First-principles data

[DFT (r2SCAN)] AlSnTi4 in C2/m, monoclinic: interband ε2 (0.5 eV) = 35, interband ε2 (0.75 eV) = 32, interband ε2 (1 eV) = 34, interband ε2 (1.25 eV) = 32, interband ε2 (1.5 eV) = 26, interband ε2 (2 eV) = 23
[DFT (r2SCAN)] H3NiYb in Pm-3m, cubic: interband ε2 (0.5 eV) = 103, interband ε2 (0.75 eV) = 27, interband ε2 (1 eV) = 6.1, interband ε2 (1.25 eV) = 2.1, interband ε2 (1.5 eV) = 1.0, interband ε2 (2 eV) = 4.8
[DFT (r2SCAN)] AlAuMn in P63/mmc, hexagonal: interband ε2 (0.5 eV) = 47, interband ε2 (0.75 eV) = 40, interband ε2 (1 eV) = 37, interband ε2 (1.25 eV) = 30, interband ε2 (1.5 eV) = 25, interband ε2 (2 eV) = 22
[DFT (r2SCAN)] Cu2Sn4TiZr in P4mm, tetragonal: interband ε2 (3 eV) = 20, interband ε2 (5 eV) = 11
[DFT (r2SCAN)] GaSb3Ti2 in P-4m2, tetragonal: interband ε2 (3 eV) = 29, interband ε2 (5 eV) = 12
[DFT (r2SCAN)] Ag3Au2Zn9 in C2/m, monoclinic: interband ε2 (3 eV) = 11, interband ε2 (5 eV) = 3.2
[r²SCAN+rVV10] GaIrSr2 in R3m, rhombohedral: interband ε2 (3 eV) = 5.5, interband ε2 (5 eV) = 2.6
[DFT (r2SCAN)] GeMnTm in P-62m, hexagonal: interband ε2 (3 eV) = 12, interband ε2 (5 eV) = 9.2
[DFT (r2SCAN)] AgBiPd14 in P4/mmm, tetragonal: interband ε2 (3 eV) = 10, interband ε2 (5 eV) = 5.5
[DFT (r2SCAN)] Sc4Ru7Si6 in Im-3m: interband ε2 (0.5 eV) = 56, interband ε2 (0.75 eV) = 37, interband ε2 (1 eV) = 40, interband ε2 (1.25 eV) = 28, interband ε2 (1.5 eV) = 16, interband ε2 (2 eV) = 21
[DFT (r2SCAN)] As3GeP2Sc6 in C2/m, monoclinic: interband ε2 (0.5 eV) = 27, interband ε2 (0.75 eV) = 22, interband ε2 (1 eV) = 19, interband ε2 (1.25 eV) = 14, interband ε2 (1.5 eV) = 13, interband ε2 (2 eV) = 12
[r²SCAN+rVV10] Bi4Pd3Sr2 in Fmmm, orthorhombic: interband ε2 (0.5 eV) = 45, interband ε2 (0.75 eV) = 38, interband ε2 (1 eV) = 28, interband ε2 (1.25 eV) = 23, interband ε2 (1.5 eV) = 24, interband ε2 (2 eV) = 17